Simulation summary

the gas-phase abstraction Ta((CH3)3CN)(N(CH3)2)3 + H → Ta(CH3C(CH2)(CH3)N)(N(CH3)2)3 + H2 was studied in ωB97X-D3(BJ), where its Hirshfeld partial charge on the Ta atom of the first product equals 0.67 e, its H–H bond distance (new bond, second product) equals 0.76 Å and its order of the new H–H bond in the second reaction product from Mayer analysis equals 1.00.